DFT results

At the GGA-PBE level, orthorhombic AgAu in Pmmn, orthorhombic shows a density of states within about 0.2 eV of the Fermi energy of 0.294 states/eV per atom.

At the PET-OMAD-S (machine-learned potential) level, the (010) face of monoclinic Al$_{3}$GaAs$_{3}$Sb in Cm, monoclinic (slab thickness = 8.1 Å) shows an E$_{surf}$ of 0.7 J m-2.